First-principles data

NaCl-type sodium bromide by r²SCAN+rVV10 -> average Bader volume per Na atom 9.5 Å³, average Bader volume per Br atom 41.8 Å³
monoclinic UCs5Se5 in C2/m, #12 by r²SCAN+rVV10 -> average Bader volume per Cs atom 38.4 Å³, average Bader volume per U atom 20.8 Å³, average Bader volume per Se atom 41.4 Å³
orthorhombic Fe8Ge2B3 in Pmmn, #59 by r2SCAN -> average Bader volume per Fe atom 10.2 Å³, average Bader volume per Ge atom 15.1 Å³, average Bader volume per B atom 7.7 Å³
monoclinic CoTeSe2 in P21/m, #11 by r²SCAN+rVV10 -> average Bader volume per Co atom 10.2 Å³, average Bader volume per Te atom 33.8 Å³, average Bader volume per Se atom 23.4 Å³
tetragonal PtNi3Y2As4 in P-4m2, #115 by r2SCAN -> average Bader volume per Y atom 15.2 Å³, average Bader volume per Ni atom 13.2 Å³, average Bader volume per Pt atom 20.9 Å³, average Bader volume per As atom 18.8 Å³
rhombohedral UCe3K3S8 in R-3m, #166 by r²SCAN+rVV10 -> average Bader volume per K atom 21.8 Å³, average Bader volume per Ce atom 20.8 Å³, average Bader volume per U atom 19.8 Å³, average Bader volume per S atom 35.3 Å³
monoclinic Pb2KRb2F7 in C2/m, #12 by r2SCAN -> average Bader volume per Rb atom 28.1 Å³, average Bader volume per K atom 22.1 Å³, average Bader volume per Pb atom 21.9 Å³, average Bader volume per F atom 18.2 Å³
trigonal ReK3O5 in P3121, #152 by r2SCAN -> average Bader volume per K atom 19.6 Å³, average Bader volume per Re atom 10.5 Å³, average Bader volume per O atom 17.2 Å³
cubic Nb4GaTe4Se4 in F-43m, #216 by r²SCAN+rVV10 -> average Bader volume per Ga atom 17.4 Å³, average Bader volume per Nb atom 14.9 Å³, average Bader volume per Te atom 33.5 Å³, average Bader volume per Se atom 29.5 Å³
orthorhombic Ni4Mg9La11 in Cmmm, #65 by r2SCAN -> average Bader volume per La atom 29.5 Å³, average Bader volume per Mg atom 25.2 Å³, average Bader volume per Ni atom 29.4 Å³
monoclinic Sn3PbS6 in P21/m, #11 by r²SCAN+rVV10 -> average Bader volume per Pb atom 23.3 Å³, average Bader volume per Sn atom 18.4 Å³, average Bader volume per S atom 27.1 Å³
KAlP2O7 in P21/c by r2SCAN -> average Bader volume per K atom 19.5 Å³, average Bader volume per Al atom 3.2 Å³, average Bader volume per P atom 2.8 Å³, average Bader volume per O atom 15.2 Å³